Computed values

isolated tin adatom on an unsupported 2H-WSe2 monolayer by HSE06 => stable defect charge q (E_F = midgap) 0.00 e, most positive stable charge state 1 e, lower limit of the stable charge-state range 0.00 e
Br_S point defect in suspended monolayer 2H-MoS2 by rev-vdW-DF2 (remark: a further charge may be stable) => stable defect charge q (E_F = midgap) 1 e